Computed values

amorphous Ge₀.₇Er₀.₃O₁.₈₅/GaN heterojunction by r2SCAN with hybrid band edges (remark: a learned potential made the glass; 4f levels left out) → hole barrier height 1.617 eV
amorphous Ta₀.₆La₀.₄O₂.₁/GaN heterojunction by r2SCAN with hybrid band edges (remark: a learned potential made the glass) → hole barrier height 1.013 eV